{"compound": "BaAg2SiSe2Te2", "space_group": "No. 42", "method": "PBEsol", "E_f [eV/atom]": -0.61}
{"compound": "Y2Sb4O8BrCl", "space_group": "No. 139", "method": "SevenNet-0 (machine-learned potential)", "E_f [eV/atom]": -2.07}
{"compound": "Na3Sr3AsPSb", "space_group": "No. 174", "method": "MACE-MPA-0+D3(BJ) (machine-learned potential)", "E_f [eV/atom]": -0.87}
{"compound": "MgAlGaSe2Te2", "space_group": "C2", "method": "HSE06", "E_f [eV/atom]": -0.84}
{"compound": "MgPtSn", "space_group": "No. 189", "method": "r²SCAN", "E_f [eV/atom]": -0.65}
{"compound": "Sc8FeRu3Pd4", "space_group": "I4/mmm", "method": "PBEsol", "E_f [eV/atom]": -0.73}
{"compound": "LiLaSn2", "space_group": "No. 63", "method": "r²SCAN", "E_f [eV/atom]": -0.72}
{"compound": "V3Mo3Al", "space_group": "P-1", "method": "MACE-MPA-0 (machine-learned potential)", "E_f [eV/atom]": -0.13}
{"compound": "LaPd4Sn2", "space_group": "No. 136", "method": "HSE06", "remark": "doubtful: it includes the strain energy of another functional's geometry", "E_f [eV/atom]": -0.82}
{"compound": "Al3PAs2", "space_group": "No. 5", "method": "LDA", "remark": "doubtful: it includes the strain energy of another functional's geometry", "E_f [eV/atom]": -0.51}
{"compound": "Zr2MoRh", "space_group": "No. 225", "method": "r2SCAN-L", "remark": "doubtful: it includes the strain energy of another functional's geometry", "E_f [eV/atom]": -0.42}
{"compound": "ordered ZrIn0.5Al0.5", "space_group": "No. 139", "method": "optB88-vdW", "remark": "doubtful: it includes the strain energy of another functional's geometry", "E_f [eV/atom]": -0.36}
{"compound": "CrMn2Ni5", "space_group": "I4/mmm", "method": "TM", "remark": "doubtful: it includes the strain energy of another functional's geometry", "E_f [eV/atom]": -0.10}
{"compound": "NaBGeO4", "space_group": "No. 82", "method": "r²SCAN", "E_f [eV/atom]": -2.19}
{"compound": "MgZr3Pt2PdAl2", "space_group": "No. 38", "method": "r2SCAN+SOC", "remark": "doubtful: it includes the strain energy of another functional's geometry", "E_f [eV/atom]": -0.93}
{"compound": "Ni5AlSe2", "space_group": "No. 139", "method": "r2SCAN+D3(BJ)", "E_f [eV/atom]": -0.43}